{"compound": "HfNbSi2C4", "space_group": "P3m1", "system": "-1.5% biaxial strain in the (0001) plane", "method": "DFT-r2SCAN", "lowest ω_opt(Γ) (< 0 if imaginary) [cm⁻¹]": 44.81}
{"compound": "VW", "space_group": "Fd-3m", "system": "biaxial ε∥ = +1.5%, (111) plane", "method": "DFT-PBEsol", "lowest ω_opt(Γ) (< 0 if imaginary) [cm⁻¹]": 187.6}
{"compound": "Sc2Te2Se", "space_group": "Cc", "system": "shear strain of +3% between the [010] and [001] directions", "method": "PET-OMat-S (machine-learned potential)", "lowest ω_opt(Γ) (< 0 if imaginary) [cm⁻¹]": 53.28}
{"compound": "InSb3Se2Te4", "space_group": "R3m", "system": "on the lattice of BiSb3Se2Te4", "method": "rVV10", "lowest ω_opt(Γ) (< 0 if imaginary) [cm⁻¹]": 14.35}
{"compound": "Cu3CdZn2O6", "space_group": "P3m1", "method": "DFT-PBEsol", "remark": "doubtful", "lowest ω_opt(Γ) (< 0 if imaginary) [cm⁻¹]": 28.00}
{"compound": "ordered In0.6Al0.4As", "space_group": "R3m", "system": "at a pressure of 4 GPa", "method": "SevenNet-l3i5+D3(BJ) (machine-learned potential)", "lowest ω_opt(Γ) (< 0 if imaginary) [cm⁻¹]": 24.74}
{"compound": "ZnAl4Sb4S", "space_group": "R3m", "system": "+3.38% shear strain between [0001] and [1-100]", "method": "DFT-r2SCAN", "lowest ω_opt(Γ) (< 0 if imaginary) [cm⁻¹]": 37.11}
{"compound": "osmium tetraphosphide", "space_group": "C2221", "method": "DFT-r2SCAN", "lowest ω_opt(Γ) (< 0 if imaginary) [cm⁻¹]": 130.4, "one-third of the trace of the high-frequency dielectric tensor": 15.78, "n_avg (long-wavelength limit, mean over directions)": 3.973}